First-principles data

compound, functional, remark, Nb-I bond length in the transition state (breaking bond) [angstrom], magnitude of the TS imaginary frequency with the slab atoms held fixed [cm^-1], net Bader charge on the adsorbate in the activated complex [e], ΔE_ZPE‡ for the forward reaction [eV]
the reaction NbI4* → NbI3* + I* on Si-terminated NbSi2(10-12), rev-vdW-DF2, the surface itself rearranges, 3.90, 36, -0.63, -0.01